First-principles data

formula  case  method  remark  stable charge across the gap of InAs [e]
missing O atom with added F near the Al2O3-on-In-terminated-InAs(001) interface  0.4 Å into the amorphous Al2O3 from interface 1, the upper cation-terminated (001) face of InAs against Al2O3  HSE06 hybrid DFT  one site in one model; shallow levels aren't counted; includes a wider rearrangement of the stack  1